Calculated properties

Q: What does r²SCAN give for Ba2Sr3GaAl5 (P-6m2)?
A: The average Bader charge of Ba is 1.02 e, the average Bader charge of Sr is 1.24 e, the average Bader charge of Ga is -2.05 e and the average Bader charge of Al is -0.74 e.

Q: What does r²SCAN+U give for K4VF6 (No. 167)?
A: The average Bader charge of K is 0.88 e, the average Bader charge of V is 1.58 e and the average Bader charge of F is -0.85 e.

Q: What does r²SCAN give for PdCu4Zn (No. 12)?
A: The average Bader charge of Pd is -0.46 e, the average Bader charge of Cu is 0.03 e and the average Bader charge of Zn is 0.32 e.

Q: What does r²SCAN+rVV10 give for Ra2US6 (P42/nmc)?
A: The average Bader charge of Ra is 1.54 e, the average Bader charge of U is 2.10 e and the average Bader charge of S is -0.86 e.

Q: What does r²SCAN give for Sc11Mg9Pd4 (No. 65)?
A: The average Bader charge of Sc is 1.15 e and the average Bader charge of Pd is -2.94 e.

Task: estimate the r²SCAN result for Li2Co12P7 (No. 174).
Answer: average Bader charge of Li 0.88 e, average Bader charge of Co 0.15 e and average Bader charge of P -0.52 e

Q: What does r²SCAN+rVV10 give for SrAgSbTe3 (P21/m)?
A: The average Bader charge of Ag is 0.04 e, the average Bader charge of Sr is 1.48 e, the average Bader charge of Sb is 0.73 e and the average Bader charge of Te is -0.75 e.

Task: estimate the r²SCAN result for PtCuSi (F-43m).
Answer: average Bader charge of Pt -1.33 e, average Bader charge of Cu 0.19 e and average Bader charge of Si 1.14 e

Task: estimate the r²SCAN+rVV10 result for CsK2Np3S8 (No. 7).
Answer: average Bader charge of Cs 0.82 e, average Bader charge of K 0.84 e, average Bader charge of Np 2.05 e and average Bader charge of S -1.08 e

Task: estimate the r²SCAN result for YPtZn2 (No. 63).
Answer: average Bader charge of Y 1.73 e, average Bader charge of Pt -1.58 e and average Bader charge of Zn -0.07 e

Q: What does r²SCAN give for ScPdGa3 (Pm-3m)?
A: The average Bader charge of Sc is 1.47 e, the average Bader charge of Pd is -0.96 e and the average Bader charge of Ga is -0.17 e.

Task: estimate the r²SCAN+rVV10 result for La2NiP (Cmcm).
Answer: average Bader charge of La 1.44 e, average Bader charge of Ni -1.09 e and average Bader charge of P -1.79 e

Task: estimate the r²SCAN+rVV10 result for La3CoBi (No. 6).
Answer: average Bader charge of La 1.02 e, average Bader charge of Co -1.36 e and average Bader charge of Bi -1.71 e

Task: estimate the r²SCAN result for MgNi2Ge (No. 194).
Answer: average Bader charge of Mg 1.61 e, average Bader charge of Ni -0.68 e and average Bader charge of Ge -0.24 e

Q: What does r²SCAN give for cubic ytterbium sesquioxide?
A: The average Bader charge of Yb is 2.12 e and the average Bader charge of O is -1.42 e.

Q: What does r²SCAN+U give for CeV2O5 (No. 63)?
A: The average Bader charge of Ce is 2.21 e, the average Bader charge of V is 2.05 e and the average Bader charge of O is -1.26 e.

Task: estimate the r²SCAN result for NdZnAsO (No. 129).
Answer: average Bader charge of Nd 2.09 e, average Bader charge of Zn 0.52 e, average Bader charge of As -1.22 e and average Bader charge of O -1.39 e

Task: estimate the r²SCAN+rVV10 result for C30H18N4O6 (No. 1).
Answer: average Bader charge of C 0.16 e, average Bader charge of H 0.09 e, average Bader charge of O -0.73 e and average Bader charge of N -0.48 e

Task: estimate the r²SCAN result for K3Tl2AcO6 (C2/m).
Answer: average Bader charge of K 0.82 e, average Bader charge of Tl 1.45 e, average Bader charge of Ac 2.19 e and average Bader charge of O -1.26 e

Q: What does r²SCAN give for FeRh5Ir2 (I4/mmm)?
A: The average Bader charge of Fe is 0.76 e, the average Bader charge of Rh is -0.12 e and the average Bader charge of Ir is -0.09 e.

Task: estimate the r²SCAN result for EuPdAt4O12 (No. 5).
Answer: average Bader charge of Eu 1.88 e, average Bader charge of Pd 0.96 e, average Bader charge of At 2.68 e and average Bader charge of O -1.13 e

Q: What does r²SCAN+U give for Sn2MoO6 (No. 150)?
A: The average Bader charge of Sn is 2.60 e, the average Bader charge of Mo is 2.40 e and the average Bader charge of O is -1.27 e.

Q: What does r²SCAN+rVV10 give for BaLa4Te5 (No. 12)?
A: The average Bader charge of Ba is 1.27 e, the average Bader charge of La is 1.52 e and the average Bader charge of Te is -1.47 e.

Task: estimate the r²SCAN result for Sc4Co2CuZn (No. 166).
Answer: average Bader charge of Sc 1.45 e, average Bader charge of Co -1.52 e, average Bader charge of Cu -1.47 e and average Bader charge of Zn -1.28 e

Task: estimate the r²SCAN+rVV10 result for Na2AgSrBr5 (Cmc21).
Answer: average Bader charge of Na 0.88 e, average Bader charge of Ag 0.48 e, average Bader charge of Sr 1.58 e and average Bader charge of Br -0.76 e

Q: What does r²SCAN give for Ni6Ge2Si (P-62m)?
A: The average Bader charge of Ni is -0.12 e, the average Bader charge of Ge is 0.07 e and the average Bader charge of Si is 0.59 e.

Q: What does r²SCAN give for YRu2IrC (No. 123)?
A: The average Bader charge of Y is 1.70 e, the average Bader charge of Ru is -0.12 e, the average Bader charge of Ir is -0.48 e and the average Bader charge of C is -0.99 e.

Task: estimate the r²SCAN+U result for NiIrO4 (No. 13).
Answer: average Bader charge of Ni 1.44 e, average Bader charge of Ir 2.23 e and average Bader charge of O -0.92 e

Task: estimate the r²SCAN result for RbH3 (R3m).
Answer: average Bader charge of Rb 0.81 e and average Bader charge of H -0.27 e

Q: What does r²SCAN give for Sr2ZnGe (No. 11)?
A: The average Bader charge of Sr is 1.31 e, the average Bader charge of Zn is -0.84 e and the average Bader charge of Ge is -1.78 e.

Task: estimate the r²SCAN+rVV10 result for Cu2InTe2S (No. 9).
Answer: average Bader charge of Cu 0.37 e, average Bader charge of In 0.91 e, average Bader charge of Te -0.41 e and average Bader charge of S -0.83 e

Q: What does r²SCAN+U give for Li2Ni3O6 (No. 2)?
A: The average Bader charge of Li is 0.91 e, the average Bader charge of Ni is 1.47 e and the average Bader charge of O is -1.04 e.